Calculated properties

1. clean Si(100)-p(2×2) with buckled dimers, surface Si atom (bonded to 3 Si, and to O of the adsorbate; 0.5 Å below the adsorbate-free surface's top heavy atom) beside intact adsorbed Mo(CO)6, surface coverage 0.85 nm⁻²: PBEsol ΔSCF on r²SCAN+rVV10 geometries (remark: its lab check passed, but had no case like this; at best metastable, as a reacted form is lower) Si 2p3/2 XPS peak position on a binding-energy scale zeroed at the adsorbate-free surface's vacuum level and calibrated with one measured line 104.91 eV, binding energy offset of the silicon 2p3/2 photoemission peak from the substrate's own peak 0.57 eV
2. (101)-oriented α-cristobalite SiO2 with surface concentrations of 2.4 × 10¹⁴ OSi(CH3)3/cm² and 2.4 × 10¹⁴ OH/cm²: PBEsol ΔSCF on r²SCAN+rVV10 geometries (remark: its lab check passed, but had no case like this; one of several forms of this termination) BE(Si 2p3/2) relative to E_vac for interior atoms ~7 Å beneath the surface (single-line experimental calibration) 107.58 eV, BE(O 1s) relative to E_vac for interior atoms ~7 Å beneath the surface (single-line experimental calibration) 537.22 eV